{"compound": "MnFeO(PO4)", "space_group": "C2/c", "method": "r²SCAN+U", "energy gain of the most stable altermagnetic configuration over the lowest non-altermagnetic one [meV per magnetic atom]": -4.8}
{"compound": "Fe2ZrO4", "space_group": "I-4", "method": "r2SCAN", "energy gain of the most stable altermagnetic configuration over the lowest non-altermagnetic one [meV per magnetic atom]": -37.0}
{"compound": "Mn2Pd6B", "space_group": "P4/mmm", "method": "r2SCAN", "energy gain of the most stable altermagnetic configuration over the lowest non-altermagnetic one [meV per magnetic atom]": -40.8}
{"compound": "Y4MnFe3O12", "space_group": "P2_1/c", "method": "r2SCAN", "energy gain of the most stable altermagnetic configuration over the lowest non-altermagnetic one [meV per magnetic atom]": -5.6}
{"compound": "FeO", "space_group": "P2_1/c", "method": "r²SCAN+U", "energy gain of the most stable altermagnetic configuration over the lowest non-altermagnetic one [meV per magnetic atom]": -18.6}
{"compound": "GdCo", "space_group": "I41/amd", "method": "r2SCAN", "energy gain of the most stable altermagnetic configuration over the lowest non-altermagnetic one [meV per magnetic atom]": -27.1}
{"compound": "Co2NiGa4", "space_group": "I4/mmm", "method": "r2SCAN", "energy gain of the most stable altermagnetic configuration over the lowest non-altermagnetic one [meV per magnetic atom]": -21.8}
{"compound": "MnTiO3F", "space_group": "Cc", "method": "r²SCAN+U", "energy gain of the most stable altermagnetic configuration over the lowest non-altermagnetic one [meV per magnetic atom]": -11.3}
{"compound": "Fe2Al5", "space_group": "P4/mmm", "method": "r2SCAN", "energy gain of the most stable altermagnetic configuration over the lowest non-altermagnetic one [meV per magnetic atom]": -162.6}
{"compound": "Ba3Ti4O9", "space_group": "C2", "method": "r²SCAN+U", "energy gain of the most stable altermagnetic configuration over the lowest non-altermagnetic one [meV per magnetic atom]": -11.6}
{"compound": "BiBeRuO5", "space_group": "P-1", "method": "r2SCAN", "energy gain of the most stable altermagnetic configuration over the lowest non-altermagnetic one [meV per magnetic atom]": 0.0}
{"compound": "Cu2(BO3)(NO3)", "space_group": "C2", "method": "r²SCAN+U", "energy gain of the most stable altermagnetic configuration over the lowest non-altermagnetic one [meV per magnetic atom]": -2.0}
{"compound": "Ni2PtO4", "space_group": "Imma", "method": "r²SCAN+U", "energy gain of the most stable altermagnetic configuration over the lowest non-altermagnetic one [meV per magnetic atom]": -12.6}
{"compound": "MoSbO4", "space_group": "P-421m", "method": "r²SCAN+U", "energy gain of the most stable altermagnetic configuration over the lowest non-altermagnetic one [meV per magnetic atom]": -2.0}
{"compound": "CuCrO4", "space_group": "C2/c", "method": "r²SCAN+U", "energy gain of the most stable altermagnetic configuration over the lowest non-altermagnetic one [meV per magnetic atom]": -2.6}
{"compound": "Cu2ThO4", "space_group": "P4_2/nnm", "method": "r²SCAN+U", "energy gain of the most stable altermagnetic configuration over the lowest non-altermagnetic one [meV per magnetic atom]": -2.4}
{"compound": "CuO", "space_group": "C2/c", "method": "r²SCAN+U", "energy gain of the most stable altermagnetic configuration over the lowest non-altermagnetic one [meV per magnetic atom]": -6.4}
{"compound": "Ca2RuTcO6", "space_group": "P21/c", "method": "r2SCAN", "energy gain of the most stable altermagnetic configuration over the lowest non-altermagnetic one [meV per magnetic atom]": -19.4}
{"compound": "LiCuVF7", "space_group": "C2/c", "method": "r²SCAN+U", "energy gain of the most stable altermagnetic configuration over the lowest non-altermagnetic one [meV per magnetic atom]": -0.1}
{"compound": "NbMoO4", "space_group": "I4_1md", "method": "r²SCAN+U", "energy gain of the most stable altermagnetic configuration over the lowest non-altermagnetic one [meV per magnetic atom]": -5.9}
{"compound": "MnMo2O4", "space_group": "Fd-3m", "method": "r²SCAN+U", "energy gain of the most stable altermagnetic configuration over the lowest non-altermagnetic one [meV per magnetic atom]": -4.1}
{"compound": "Na2CuSiO4", "space_group": "P4_2/m", "method": "r²SCAN+U", "energy gain of the most stable altermagnetic configuration over the lowest non-altermagnetic one [meV per magnetic atom]": -3.8}
{"compound": "Cu2MoO5", "space_group": "C2/m", "method": "r²SCAN+U", "energy gain of the most stable altermagnetic configuration over the lowest non-altermagnetic one [meV per magnetic atom]": -4.3}
{"compound": "Fe2AlB2", "space_group": "P4/mbm", "method": "r2SCAN", "energy gain of the most stable altermagnetic configuration over the lowest non-altermagnetic one [meV per magnetic atom]": -218.2}
{"compound": "calcite-type YbBO3", "method": "r2SCAN", "energy gain of the most stable altermagnetic configuration over the lowest non-altermagnetic one [meV per magnetic atom]": -0.8}
{"compound": "ordered CrBr1.5Cl1.5", "space_group": "R32", "method": "r²SCAN+U", "energy gain of the most stable altermagnetic configuration over the lowest non-altermagnetic one [meV per magnetic atom]": -21.6}
{"compound": "Tb2Ru2O7", "space_group": "Fd-3m", "method": "r2SCAN", "energy gain of the most stable altermagnetic configuration over the lowest non-altermagnetic one [meV per magnetic atom]": 0.0}
{"compound": "MnVO4", "space_group": "Imma", "method": "r²SCAN+U", "energy gain of the most stable altermagnetic configuration over the lowest non-altermagnetic one [meV per magnetic atom]": -0.7}
{"compound": "CaCoC", "space_group": "P4_2/mmc", "method": "r2SCAN", "energy gain of the most stable altermagnetic configuration over the lowest non-altermagnetic one [meV per magnetic atom]": -143.4}
{"compound": "TaVO4", "space_group": "I41md", "method": "r²SCAN+U", "energy gain of the most stable altermagnetic configuration over the lowest non-altermagnetic one [meV per magnetic atom]": -33.1}
{"compound": "LiNiO2", "space_group": "P21/c", "method": "r²SCAN+U", "energy gain of the most stable altermagnetic configuration over the lowest non-altermagnetic one [meV per magnetic atom]": -2.6}
{"compound": "CuSO4", "space_group": "C2/c", "method": "r²SCAN+U", "energy gain of the most stable altermagnetic configuration over the lowest non-altermagnetic one [meV per magnetic atom]": -1.5}